HSE06+D3(BJ) predicts that a vacant O site near the amorphous HfO2/monolayer MoS2 interface (layer: amorphous HfO2, distance from interface 1: 3.1 Å, bonded atoms: 3 Hf) (remark: one site in one model; one charge is only metastable; a lower structure may be missing; this method missed its lab check) has a ΔQ between the relaxed geometries of charge states +2 and +1 of 4.8 amu^½ Å. DFT (r2SCAN) predicts that a vacancy of O next to a vacancy of Zr in HfZrO4 in Pc (on the O site with 1 Hf + 2 Zr neighbours at a mean 2.11 Å, net spin 0 μB at charge -2 and 1 μB at charge -3) has a mass-weighted atomic displacement between the relaxed -2 and -3 charge states of 2.94 amu^½ Å and a maximum ionic displacement between the -2 and -3 charge states of 0.28 Å. hybrid DFT (HSE06) predicts that C replacing O (C_O) in alpha-Al2O3 in R-3c (spin magnetic moments of 0 and 1 μB in charge states +6 and +5, respectively, metastable in charge state +6) (remark: it has rearranged away from the named sites; one charge is never the lowest (negative U); the same atoms are lower as another defect; an unsure charge correction) has a mass-weighted atomic displacement between the relaxed +6 and +5 charge states of 2.01 amu^½ Å and a maximum ionic displacement between the +6 and +5 charge states of 0.31 Å. hybrid DFT (HSE06) predicts that interstitial O near the interface of amorphous Al2O3 on amorphous InGa3Zn2O8 (6.9 Å into the amorphous InGa3Zn2O8 from interface 2, bonded to 2 O at charge +2, bonded to 1 Ga + 2 In at charge -2) (remark: one site in one model; a metastable level; includes a wider rearrangement of the stack; the defect moves or rebonds away from this site; not converged with the cell's size; its depth differs with its charge; this method missed its lab check; includes rebonding) has a ΔQ between the relaxed geometries of charge states 0 and -1 of 22.0 amu^½ Å. hybrid DFT (HSE06) gives an interstitial H atom close to the interface of a-Al2O3 with bixbyite-type In2O3(001) (2.6 Å into bixbyite In2O3 from interface 2, bonded to 1 O in charge state +1 and to 1 In in charge state -1) (remark: one site in one model; one charge is only metastable; this method missed its lab check; includes rebonding) a ΔQ between the relaxed geometries of charge states +1 and -1 of 11.0 amu^½ Å. DFT (r2SCAN) gives S on O's site next to a vacancy of Ga in beta-Ga2O3 in C2/m (on the Ga site with 4 O neighbours at a mean 1.84 Å and the O site with 3 Ga neighbours at a mean 1.91 Å, net spin 1 μB at charge -2 and 0 μB at charge -3) (remark: one charge is never the lowest (negative U)) a mass-weighted atomic displacement between the relaxed -2 and -3 charge states of 2.47 amu^½ Å and a maximum ionic displacement between the -2 and -3 charge states of 0.22 Å. DFT (r2SCAN) gives Au on Ti's site in rutile TiO2 in P42/mnm (net spin 0 μB at charge +1 and 1 μB at charge 0) (remark: one charge is never the lowest (negative U); depends on the cell's size; a lower state was found) a mass-weighted atomic displacement between the relaxed +1 and 0 charge states of 1.21 amu^½ Å and a maximum ionic displacement between the +1 and 0 charge states of 0.13 Å. DD-r2SCAN gives Hg replacing Ga (Hg_Ga) in cubic GaP (total magnetization (μB): 1 for q = 0, 0 for q = -1) (remark: depends on the cell's size) a mass-weighted atomic displacement between the relaxed 0 and -1 charge states of 1.06 amu^½ Å and a maximum ionic displacement between the 0 and -1 charge states of 0.04 Å. hybrid DFT (HSE06) predicts that interstitial O near the interface of orthorhombic Hf0.5Zr0.5O2(100) on amorphous Al2O3 (0.6 Å into the orthorhombic Hf0.5Zr0.5O2 from interface 1, bonded to 1 Al + 1 Hf + 1 O + 1 Zr at charge +2, bonded to 1 Al + 1 Hf + 1 Zr at charge -2) (remark: one site in one model; the defect moves or rebonds away from this site; this method missed its lab check; includes rebonding) has a ΔQ between the relaxed geometries of charge states 0 and -2 of 19.9 amu^½ Å. hybrid DFT (HSE06) predicts that a vacant O site near the interface between SiO2 and relaxed Si0.25Ge0.75(001) (layer: amorphous SiO2, distance from interface 1: 0.0 Å, bonded atoms: 2 Si) (remark: one site in one model; one charge is only metastable; this method missed its lab check; includes rebonding) has a ΔQ between the relaxed geometries of charge states 0 and -2 of 9.2 amu^½ Å. DD-r2SCAN predicts that F replacing C complexed with a C vacancy (F_C–V_C) in 4H-SiC (C(k) and C(k) sites, total magnetization 0 μ_B (q = +3) and 1 μ_B (q = +2), metastable structure at q = +3) has a mass-weighted atomic displacement between the relaxed +3 and +2 charge states of 1.54 amu^½ Å and a maximum ionic displacement between the +3 and +2 charge states of 0.19 Å. DFT (r2SCAN) gives Mn replacing Ga complexed with S replacing N (Mn_Ga–S_N) in hexagonal GaN (spin magnetic moments of 4 and 5 μB in charge states +1 and 0, respectively, metastable in charge state +1) a mass-weighted atomic displacement between the relaxed +1 and 0 charge states of 1.51 amu^½ Å and a maximum ionic displacement between the +1 and 0 charge states of 0.16 Å.